ωB97M-V//r2SCAN+rVV10 with a CCSD(T) cluster correction run on H-covered Ge(001)-2×1, strained by −1.5% in its plane, reaction H* + H* → H2(g) (recombinative desorption; both atoms leave one Ge atom) with both atoms from the first of two neighbouring top atoms that aren't dimerised (GeH-H and GeH-H), 2.48 nm² cell (remark: r2SCAN+rVV10 missed its lab check on barriers) finished: E_act = 1.83 eV, reverse barrier from the adsorbed products = 0.60 eV
r2SCAN+rVV10 run on adsorbate-free Si0.5Ge0.5(001)-(2×1) with its in-plane lattice constrained to that of Si (−2.0%), reaction SiH3CH3(g) → SiH2CH3* + H* (dissociative adsorption; SiH2CH3 goes to the Si atom and H to the Ge atom) at the two atoms of one dimer (bare Si and bare Ge), 2.36 nm² supercell (remark: this method missed its lab check on barriers; one random arrangement of the alloy) finished: energy barrier measured from the adsorbed state = 0.52 eV, transition state energy with respect to the isolated reactants = 0.02 eV, reverse reaction barrier = 1.98 eV, overall barrier height, largest energy difference between any state and a later, higher one = 0.52 eV
r2SCAN+rVV10 run on OH-terminated amorphous SiO2 (4.1 OH nm⁻²), reaction O-H* + SnCl4 → O-SnCl3* + HCl, surface cell area 1.45 nm² (remark: this method missed its lab check on barriers; a lower path may exist; one patch of a glass that a learned potential made; the slab has a lower form) finished: reaction barrier from the adsorbed state = 0.72 eV, TS energy relative to separated reactants = 0.02 eV
ωB97M-V//r2SCAN+rVV10 run on amorphous Si3N4, surface groups: 4.3 NH2/nm² + 4.3 NH/nm², reaction C6H4N3* + H2O → benzotriazole + OH* at a full inhibitor layer of benzotriazole (bound by benzotriazole + NH2* → C6H4N3* + NH3; 3.4 per nm²), surface cell area 1.16 nm² (remark: r2SCAN+rVV10 missed its lab check on layers' densities and losses; its edge-sharing tetrahedra may be unusually reactive; one patch of a glass that a learned potential made; the saddle covers only part of the step; the slab has a lower form; the top comes before the co-reactant splits) finished: reaction barrier from the adsorbed state = 1.72 eV, TS energy relative to separated reactants = 1.12 eV
HSE06-D3(BJ)//r2SCAN+rVV10 run on fluorine-terminated m-HfO2(-111) with a F surface density of 18.3 nm⁻², ligand transfer F* + Zn(C2H5)2 → C2H5* + ZnF(C2H5), which hands C2H5 to a top Hf atom (originally bonded to 5 F and 3 O), 1.31 nm² supercell (remark: r2SCAN+rVV10 missed its lab check on barriers; a higher saddle may lie on the way; the starting site has a lower form; the surface is metastable, as it has a lower form) finished: energy barrier from the adsorbed state = 0.11 eV, TS energy relative to separated reactants = -0.55 eV, reverse barrier from the adsorbed products = 0.17 eV, overall barrier including desorption (largest rise from any state to a later one) = 1.67 eV
r2SCAN+rVV10 run on hydroxyl-terminated monoclinic-phase ZrO2(001) carrying 7.5 bridging OH groups per nm², etch step *Zr + *OH + HF(g) → *Zr-F + H2O(g) (HF turning OH into H2O), 1.07 nm² supercell (remark: not checked against measurements) finished: energy barrier from the adsorbed state = 0.02 eV, TS energy relative to separated reactants = -0.56 eV, reverse barrier from the adsorbed products = 0.36 eV
HSE06-D3(BJ)//r2SCAN+rVV10 with a ωB97M-V cluster correction run on H/Si(110) at a coverage of one H on every top-layer Si atom, etch step (*Si)(*SiH)SiCl2 + Cl2(g) → (*SiH)SiCl3 + *SiCl (Cl2 breaking the Si-Si back bond; once the site has reacted with 1 HCl), cell area 1.25 nm² (remark: r2SCAN+rVV10 missed its lab check on barriers; a lower path may exist) finished: activation energy E_a with respect to the adsorbed reactant state = 1.37 eV, barrier height relative to the separated reactants = 1.13 eV, activation energy of the reverse reaction = 5.53 eV, ΔE‡_overall (maximum of E_j − E_i with state j after state i) = 1.37 eV
rev-vdW-DF2//r2SCAN+rVV10 run on TiN(111), with a full layer of NH in the places of the next N, reaction N-H* + SiMe3(NMe2) → N-SiMe3* + HNMe2 (first ligand exchange), 0.93 nm² supercell (remark: r2SCAN+rVV10 missed its lab check on barriers) finished: energy barrier measured from the adsorbed state = 2.51 eV, transition state energy with respect to the isolated reactants = 1.93 eV, reverse barrier from the adsorbed products = 1.62 eV, overall energy barrier including desorption (largest rise from any state to a later one) = 2.51 eV
r2SCAN+rVV10 run on bare Mo(110), reaction C4H11OSi* + H2 → SiMe3(OMe) + H* at a full inhibitor layer of methoxytrimethylsilane (bound by SiMe3(OMe) → SiC4H11O* + ½ H2; 2.6 per nm²), 1.54 nm² cell (remark: this method missed its lab check on layers' densities and losses; a barrierless path may exist; a higher saddle may lie on the way; a lower path may exist; the adsorbed molecule has a nearly broken bond; the saddle covers only part of the step) finished: reaction barrier from the adsorbed state = 0.57 eV
r2SCAN+rVV10 run on Pt(111) with 0.9 Br/nm² on the terrace, etch step *PtBr + *Br → PtBr2(g) (the Pt is an adatom, and takes Br from the terrace), 1.07 nm² supercell (remark: not checked against measurements; a higher saddle may lie on the way; its electronic state is in doubt) finished: E_act = 0.23 eV, reverse barrier from the adsorbed products = 0.33 eV
r2SCAN+rVV10 run on OH-terminated amorphous Ta2O5 (4.7 OH nm⁻²), reaction O-H* + Ru(PhEt)(Et-chd) → O-Ru(PhEt)(Et-chd·H)* (Ru(PhEt)(Et-chd) = (1-ethyl-1,4-cyclohexadiene)(ethylbenzene)ruthenium), surface cell area 1.27 nm² (remark: this method missed its lab check on barriers; a lower path may exist; a structure isn't fully relaxed; one patch of a glass that a learned potential made; the slab has a lower form) finished: reaction barrier from the adsorbed state = 0.57 eV, TS energy relative to separated reactants = -0.90 eV
HSE06-D3(BJ)//r2SCAN+rVV10 with a ωB97M-V cluster correction run on otherwise H-terminated 4H-SiC(0001), reaction CH3* + H* → CH2* + H2(g) (elimination from an adsorbed fragment; the group's H leaves with the other site's H, and its C atom bonds to that site) at two neighbouring top atoms (Si-CH3 and Si-H), cell area 0.98 nm² (remark: not checked against measurements) finished: barrier height ΔE‡ = 4.03 eV, reverse barrier from the adsorbed products = 1.32 eV